Computed values

S6Sn2Ti (P-3m1, #164), +2.4% biaxial strain in the (0001) plane
functional: HSE06 hybrid DFT
calculated bandgap: 1.1 eV

MgZrInC (P-6m2)
functional: SevenNet-l3i5 (machine-learned potential)
Voigt–Reuss–Hill shear modulus: 27.79 GPa
Hill-averaged Young's modulus: 72.45 GPa
single-crystal elastic constant C11: 138.9 GPa
single-crystal elastic constant C12: 46.81 GPa
single-crystal elastic constant C13: 28.66 GPa
single-crystal elastic constant C33: 87.26 GPa

AlIn4Sb5 (Cm, #8)
functional: PET-OMat-S (machine-learned potential)
lowest zone-centre optic mode frequency (negative when imaginary): 33.35 1/cm

MoPtTe4 (P-6m2, #187), -2% biaxial strain in the (0001) plane
functional: rev-vdW-DF2
volume: 25 Å³/atom

Ge4Si3Sn (I-42m, #121), +3.6% shear strain between [001] and [110]
functional: GFN1-xTB (tight binding)
remark: doubtful: the gap is so narrow that the bands may be crossed or inverted
calculated bandgap: 0.0 eV

BaO6SnTi2 (P4/mmm, #123), on the lattice of SrTi2SnO6
functional: SCAN
remark: doubtful
electron effective mass: 0.65 mₑ

LaFe2Si2 (I4/mmm)
functional: DFT (PBEsol)
electronic density of states near the Fermi level (within about 0.2 eV): 0.722 states/eV per atom

KScTi2O6 (Amm2)
functional: DFT (PBE)
volume: 12 Å³/atom